DFT results

Crystal & System & Theory & Remark & Shift of the onset of the O K-edge absorption (relative to the same atom without the defect) [eV] & Shift of the centroid of the O K-edge absorption (relative to the same atom without the defect) [eV] \\
\hline
InGaZnO₄ (amorphous) & O atom (neighbours Ga at 1.84 Å (which has 4 O), In at 2.06 Å (4 O), In at 2.22 Å (6 O); 2.46 Å from the defect) at an O vacancy (charge +2; the missing O was bonded to 2 In and 1 Ga; nearest metals Ga at 2.1 Å, In at 2.5 Å, In at 2.5 Å, Ga at 2.6 Å and Ga at 3.3 Å) & r²SCAN with a full core hole & such values missed their lab check; a learned potential made the glass & -0.36 & -0.05 \\